{"compound": "trigonal MgIr2Zn3Si2", "space_group": "P3m1, trigonal", "method": "DFT-r2SCAN", "avg. Im ε_inter for λ from 800 to 2500 nm": 9.2}
{"compound": "monoclinic C3H8NaO6P", "space_group": "P21/c, monoclinic", "method": "r2SCAN+rVV10 shifted to the HSE06 gap", "direct absorption onset at α = 1 μm⁻¹ [eV]": 6.08, "calculated onset energy in excess of the band gap Eg [eV]": 0.08, "direct absorption onset at α = 10 μm⁻¹ [eV]": 6.15, "direct optical absorption coefficient α at λ = 589 nm [per μm]": 0.00, "photovoltaic efficiency limit of a 0.5 μm film from direct optical transitions [%]": 0.0}
{"compound": "orthorhombic SrYCuSi3", "space_group": "Fmmm, orthorhombic", "method": "DFT-r2SCAN", "avg. Im ε_inter for λ from 800 to 2500 nm": 13}
{"compound": "KPtTeO6", "space_group": "P312", "method": "DFT-r2SCAN", "DOS at EF [per eV per atom]": 0.12}